{"formula": "Sc2Nb2SnGe", "sg": "Imma", "xc": "r2SCAN", "remark": "doubtful: the cell and its end members may not have kept one structure", "energy of mixing from ScNbGe and ScNbSn in the P4/nmm structure [meV/atom]": 24.16}